reaction Ru(acac)2(CO)2* → Ru(CH3C(O)CHC(CH2)O)(acac)(CO)2* + H* on Ru(0001) precovered with 12.6 Si per nm², 1.59 nm² cell, acac: acetylacetonate by rev-vdW-DF2 (remark: this method missed its lab check on clean surfaces' barriers; the layer has a lower arrangement that the search missed; the search may have missed a lower arrangement of the layer; DFT didn't follow the whole path) => saddle-point energy with respect to the gaseous reactant -0.28 eV
the reaction CH3OH* → CH2OH* + H* on Rh(211) precovered with 5.6 Cl per nm², 1.07 nm² cell by rev-vdW-DF2 (remark: this method missed its lab check on clean surfaces' barriers; the barrier may be too high, as the path starts above the reactants' lowest state; any barrier to entering the layer is left out) => saddle-point energy with respect to the gaseous reactant 0.04 eV
surface reaction (CH3)2NNH2_ads → CH3N(CH2)NH2_ads + H_ads on Mo(110) with 10.7 × 10¹⁴ cm⁻² of preadsorbed CO, 1.12 nm² surface supercell by RPBE//rev-vdW-DF2 (remark: the barrier may be too high, as the path starts above the reactants' lowest state; any barrier to entering the layer is left out; further bonds break past the saddle) => saddle-point energy with respect to the gaseous reactant 2.28 eV
reaction Ir(Me-amd)(CO)2* → Ir(Me-amd)(CO)* + CO* on Ir(111) precovered with 7.4 Si per nm², 1.61 nm² cell, Me-amd: N,N'-dimethylacetamidinate by optB88-vdW//rev-vdW-DF2 (remark: the same calculation in rev-vdW-DF2 missed its lab check on clean surfaces' barriers; the barrier may be far too high, as the path may not begin at the reactant's lowest pose) => saddle-point energy with respect to the gaseous reactant -1.22 eV